Calculated properties

Formula & Symmetry & Case & Functional & Remark & Result \\
\hline
model 2 of an amorphous SiO$_{2}$ film on amorphous InGaZnO$_{4}$ & - & O atom (bonded to 2 Si at 1.60 to 1.62 Å with an angle of 159°; 2.1 Å from the defect's centre; 2.5 Å into the amorphous SiO2 from the interface) at an O vacancy (charge 0; 0.4 Å into the amorphous SiO2 from the interface) in a stack & HSE06 ΔSCF & atoms' shifts narrowly missed their lab check; one small model of the interface; includes a wider rearrangement of the stack; includes this model's interface dipole & O 1s core-level shift with respect to the mean binding energy in the interior of a-InGaZnO$_{4}$ without the defect 1.57 eV \\
α-cristobalite SiO2(101) with 4.9 single silanols per nm² & - & O atom (in C6H14O3V; bonded to C and V; one of 2 alike) of the adsorbed product of the step O-H* + VO(OiPr)3 → O-VO(OiPr)2* + iPrOH, coverage 0.61 per nm² & HSE06 ΔSCF on r2SCAN+rVV10 geometries & not checked against measurements; the product may have lower forms & core-level O 1s binding-energy shift (relative to O bonded to C and V in gaseous VO(OiPr)3) 0.57 eV \\
amorphous Si$_{3}$N$_{4}$ with NH$_{2}$ and NH surface densities of 4.3 and 4.3 nm⁻², respectively & - & O atom (in O2; bonded to O, and to N of the surface) of reacted O2 (split into O (on N) and O (on Si)), areal coverage of 0.86 per square nanometer & r2SCAN ΔSCF on r2SCAN+rVV10 geometries & not checked against measurements; one small patch, and a learned potential made the glass; the surface is metastable, as it has a lower form; other products may be lower; less sure, as electrons probably drifted into a level that the hole pulls down & ΔE$_{B}$(O 1s) relative to O bound to 2 H in H$_{2}$O(g) -2.75 eV; core-hole screening part of the O 1s CLS relative to O coordinated to 2 H in an isolated H$_{2}$O molecule -4.17 eV \\
clean (100) surface of TiN & - & O atom (in C8H10O2Ru; bonded to C, and to Ti of the surface; O-C 1.20 Å, O-surface Ti 2.22 Å) of the adsorbed product of the step Ru(dmbd)(CO)3 → Ru(dmbd)(CO)2* + CO* (dmbd = 2,3-dimethylbutadiene), areal coverage of 0.86 per square nanometer & r2SCAN ΔSCF on r2SCAN+rVV10 geometries & not checked against measurements; the product may have lower forms & O 1s CLS after adding the surface's pre-adsorption work function (ref. O bonded to C in Ru(dmbd)(CO)$_{3}$ gas) -4.09 eV; initial-state part of the O 1s shift (relative to O bonded to C in gaseous Ru(dmbd)(CO)3, after adding the adsorbate-free surface's work function) -1.82 eV; final-state (screening) part of the O 1s shift (relative to O bonded to C in gaseous Ru(dmbd)(CO)3, after adding the adsorbate-free surface's work function) -2.27 eV \\
SiO$_{2}$/4H-SiC stack with (0001) and (000-1) interfaces & - & O atom (bonded to 1 H at 1.03 Å and 2 Si at 1.74 to 1.82 Å; 2.8 Å from the defect's centre; 1.0 Å into the amorphous SiO2 from the interface at the Si face (0001) of 4H-SiC) at interstitial H (charge +1; 3.8 Å into the amorphous SiO2 from the interface at the Si face (0001) of 4H-SiC) in a stack & HSE06 ΔSCF & atoms' shifts narrowly missed their lab check; one small model of the interface; a bond of the stack has broken & O 1s core-level shift with respect to the mean binding energy in the interior of a-SiO$_{2}$ without the defect 2.14 eV \\
InGaZnO$_{4}$ & P2/m, no. 10 & Sn atom occupying a Ga lattice site, Ga and Zn ordered in rows, charge +1, atom: O with 1 Ga at 1.92 Å, 2 Zn at 2.04 Å and 1 Sn at 2.12 Å, 2.1 Å from the defect & PBEsol ΔSCF on r2SCAN geometries & such values missed their lab check & O 1s BE shift referenced to the same crystallographic site in the pristine host 0.87 eV; O 1s BE shift referenced to the mean over O sites in the pristine host 0.96 eV \\
(001)Si/SiO$_{2}$ structure (model no. 3) & - & O atom (bonded to 2 Si at 1.60 to 1.64 Å with an angle of 149°; 3.0 Å from the defect's centre; 4.2 Å into the amorphous SiO2 from the interface) at interstitial H (charge -1; 4.5 Å into the amorphous SiO2 from the interface) in a stack & r2SCAN ΔSCF on HSE06 geometries & atoms' shifts narrowly missed their lab check; one small model of the interface & O 1s core-level shift with respect to the mean binding energy in the interior of a-SiO$_{2}$ without the defect -1.11 eV \\
baddeleyite (ZrO$_{2}$) & - & O-site vacancy neighboring a Ge atom occupying a Zr lattice site, charge 0, on the O site with 3 Zr at 2.05 to 2.16 Å, atom: O with 1 Ge at 1.97 Å and 2 Zr at 2.03 to 2.06 Å, 2.0 Å from the defect & PBEsol ΔSCF on r2SCAN geometries & such values missed their lab check & O 1s BE shift referenced to the same crystallographic site in the pristine host 0.14 eV; O 1s BE shift referenced to the mean over O sites in the pristine host -0.08 eV \\
C-type Y$_{2}$O$_{3}$ & - & Ti atom occupying an Y lattice site, charge +1, on the Y site with 6 O at 2.28 Å, atom: O with 1 Ti at 2.03 Å and 3 Y at 2.32 to 2.37 Å, 2.0 Å from the defect & PBEsol ΔSCF on r2SCAN geometries & such values missed their lab check & O 1s core-level shift relative to the perfect crystal 0.35 eV \\
Al$_{2}$O$_{3}$ film on the GaN(0001) substrate & - & O atom (bonded to 3 Al at 1.77 to 1.91 Å; 2.4 Å from the defect's centre; 2.8 Å into the amorphous Al2O3 from the interface at the Ga face (0001) of GaN) at an O vacancy (charge 0; 0.8 Å into the amorphous Al2O3 from the interface at the Ga face (0001) of GaN) in a stack & r2SCAN ΔSCF on HSE06 geometries & atoms' shifts narrowly missed their lab check; one small model of the interface; the glass has partly ordered & O 1s core-level shift with respect to the mean binding energy in the interior of a-Al$_{2}$O$_{3}$ without the defect -0.72 eV \\
H–Si(100)(2×1) with one Si–H bond per dimer atom & - & O atom (in CO; bonded to C) of reacted CO (inserted into a surface Si-Si bond), areal coverage of 0.85 per square nanometer & r2SCAN ΔSCF on r2SCAN+rVV10 geometries & not checked against measurements; other products may be lower; less sure, as electrons probably drifted into a level that the hole pulls down & O 1s core-level shift with respect to C-bound O in gaseous CO -7.11 eV; final-state term of ΔBE(O 1s) vs. gas-phase CO (reference O bonded to C) -4.76 eV \\
amorphous phase of In-Ga-Zn-O with 3:1:2 cation stoichiometry & - & O atom (neighbours Zn at 1.97 Å (which has 4 O), Zn at 1.99 Å (5 O), Zn at 2.00 Å (4 O), Ga at 2.04 Å (5 O)), quenched structure 2, no defects & HSE06 ΔSCF on r2SCAN geometries & not checked against measurements; a learned potential made the glass & O 1s BE shift vs. mean O BE of the defect-free film -0.65 eV \\
amorphous phase of In-Ga-Zn-O with 2:1:1 cation stoichiometry & - & O atom (of a hydroxyl; neighbours In at 2.17 Å (which has 5 O), In at 2.29 Å (6 O), In at 2.37 Å (6 O); H at 0.986 Å; 0.99 Å from the defect) at interstitial H (charge +1; as a hydroxyl; nearest metals In at 2.5 Å, Ga at 2.7 Å, In at 2.7 Å, In at 2.8 Å and In at 3.1 Å) & HSE06 ΔSCF on r2SCAN geometries & a learned potential made the glass; without the cell's charged background, about 0.2 eV higher per unit of positive charge & O 1s BE shift vs. mean O BE of the defect-free film 1.74 eV \\
In$_{2}$O$_{3}$ in the amorphous state & - & O atom (of a hydroxyl; neighbours In at 2.31 Å (which has 6 O), In at 2.32 Å (6 O), In at 2.49 Å (6 O); H at 0.970 Å; 0.97 Å from the defect) at interstitial H (charge -1; as a hydroxyl; nearest metals In at 2.6 Å, In at 2.7 Å, In at 2.7 Å, In at 2.8 Å and In at 2.9 Å) & r2SCAN ΔSCF & a learned potential made the glass; it may ionize in a larger cell; metals trap two of the electrons, and in HSE06 such forms are almost never as stable as charge +1; without the cell's charged background, about 0.2 eV higher per unit of positive charge & O 1s BE shift vs. mean O BE of the defect-free film 1.34 eV \\
amorphous phase of In-Ga-Zn-O with 5:1:6 cation stoichiometry & - & O atom (of a hydroxyl; neighbours Zn at 2.03 Å (which has 4 O), In at 2.16 Å (5 O); H at 1.018 Å; 1.02 Å from the defect) at interstitial H (charge -1; as a hydroxyl; nearest metals Zn at 2.3 Å, In at 2.6 Å, In at 2.8 Å, Zn at 2.9 Å and In at 2.9 Å) & r2SCAN ΔSCF & a learned potential made the glass; it may ionize in a larger cell; metals trap two of the electrons, and in HSE06 such forms are almost never as stable as charge +1; without the cell's charged background, about 0.2 eV higher per unit of positive charge & O 1s BE shift vs. mean O BE of the defect-free film 0.82 eV \\
amorphous In-Ga oxide (In:Ga = 2:1) & - & O atom (of a hydroxyl; neighbours Ga at 1.91 Å (which has 5 O), In at 2.32 Å (6 O); H at 0.973 Å; 0.97 Å from the defect) at interstitial H (charge +1; as a hydroxyl; nearest metals Ga at 2.4 Å, In at 2.7 Å, Ga at 2.8 Å, Ga at 3.0 Å and In at 3.2 Å) & HSE06 ΔSCF on r2SCAN geometries & a learned potential made the glass; without the cell's charged background, about 0.2 eV higher per unit of positive charge & O 1s BE shift vs. mean O BE of the defect-free film 1.20 eV \\
HfO$_{2}$($\bar{1}$11) (monoclinic, hydroxylated, 2.3 terminal OH nm⁻² + 2.3 bridging OH nm⁻²) & - & O atom (in C9H17HfN2O3; bonded to 2 O) of the adsorbed product of the step O-Hf(C5H5)(NMe2)2* + O3 → O-Hf(C5H5)(NMe2)(NMeCH2-OOOH)* (earlier: HfCp(NMe2)3 binds at O-H and loses NMe2 as HNMe2), areal coverage of 0.76 per square nanometer & r2SCAN ΔSCF on r2SCAN+rVV10 geometries & not checked against measurements; the product may have lower forms; less sure, as electrons probably drifted into a level that the hole pulls down & core-level O 1s binding-energy shift (relative to O bonded to 2 O in gaseous O3) -7.40 eV; final-state (screening) part of the O 1s shift (relative to O bonded to 2 O in gaseous O3) -2.87 eV \\
layer of (001)-oriented m-HfO$_{2}$ with an amorphous SiO$_{2}$ underlayer & - & O atom (bonded to 1 Si at 1.65 Å and 2 Hf at 2.11 to 2.27 Å; 2.4 Å from the defect's centre; 0.1 Å into the amorphous SiO2 from the interface) at an O vacancy (charge 0; 0.5 Å into the monoclinic HfO2 from the interface) in a stack & PBEsol ΔSCF on HSE06 geometries & atoms' shifts narrowly missed their lab check; one small model of the interface & O 1s CLS vs. the same atom with the defect absent 0.00 eV; contribution of initial-state effects to the oxygen 1s XPS shift compared with the same atom without the defect 0.11 eV; core-hole screening contribution to the O 1s shift with respect to the same atom in the absence of the defect -0.11 eV \\
amorphous phase of In-Ga-Zn-O with 1:3:2 cation stoichiometry & - & O atom (neighbours Ga at 1.83 Å (which has 4 O), Ga at 1.87 Å (4 O), In at 2.30 Å (6 O)), quenched structure 3, no defects & HSE06 ΔSCF on r2SCAN geometries & not checked against measurements; a learned potential made the glass & O 1s BE shift vs. mean O BE of the defect-free film 0.09 eV \\
amorphous In-Zn oxide (In:Zn = 2:1) & - & O atom (neighbours Zn at 2.05 Å (which has 4 O), In at 2.05 Å (5 O), Zn at 2.07 Å (4 O), In at 2.28 Å (5 O); 2.5 Å from the defect) at an O vacancy (charge +2; the missing O was bonded to 1 In and 3 Zn; nearest metals Zn at 2.0 Å, Zn at 2.0 Å, Zn at 2.3 Å, In at 2.7 Å and In at 3.3 Å) & r2SCAN ΔSCF & not checked against measurements; a learned potential made the glass; without the cell's charged background, about 0.2 eV higher per unit of positive charge & O 1s BE shift vs. mean O BE of the defect-free film 0.26 eV \\
HfO2/nitrided SiO2 on Si(001) & - & O atom (bonded to 2 Si at 1.62 to 1.72 Å with an angle of 151°; 1.7 Å from the defect's centre; 0.2 Å into the amorphous SiO2 from the Si/SiO2 interface at the channel's upper face) at a Si dangling bond (backed by two Si and one O) (charge -1; at the Si/SiO2 interface at the channel's upper face) in a stack & PBEsol ΔSCF on HSE06 geometries & atoms' shifts narrowly missed their lab check; one small model of the interface & O 1s CLS vs. the same atom with the defect absent -0.90 eV; contribution of initial-state effects to the oxygen 1s XPS shift compared with the same atom without the defect -0.70 eV; core-hole screening contribution to the O 1s shift with respect to the same atom in the absence of the defect -0.20 eV \\
Al$_{2}$O$_{3}$ on SiO$_{2}$ (both amorphous) & - & O atom (bonded to 3 Al at 1.75 to 2.14 Å; 3.6 Å from the defect's centre; 1.2 Å into the amorphous Al2O3 from the interface) at interstitial H (charge -1; 0.5 Å into the amorphous Al2O3 from the interface) in a stack & r2SCAN ΔSCF on HSE06 geometries & atoms' shifts narrowly missed their lab check; one small model of the interface; includes a wider rearrangement of the stack & O 1s CLS vs. the same atom with the defect absent 0.40 eV \\
Ru(0001)-(2×2) with 0.25 ML of O in hcp sites & - & O atom (bonded to C, and to Ru of the surface; one of 3 alike) of intact adsorbed tricarbonyl(1,3-cyclohexadiene)ruthenium, areal coverage of 0.99 per square nanometer & RPBE ΔSCF on r2SCAN+rVV10 geometries & not checked against measurements & core-level O 1s binding-energy shift (relative to O bonded to C in gaseous Ru(chd)(CO)3, after adding the adsorbate-free surface's work function) -2.89 eV \\
amorphous phase of In-Ga-Zn-O with 1:1:2 cation stoichiometry & - & O atom (neighbours Zn at 1.88 Å (which has 4 O), Zn at 2.04 Å (4 O), In at 2.12 Å (6 O), Zn at 2.14 Å (5 O)), quenched structure 6, no defects & LAK ΔSCF on r2SCAN geometries & not checked against measurements; a learned potential made the glass & O 1s BE shift vs. mean O BE of the defect-free film 0.01 eV \\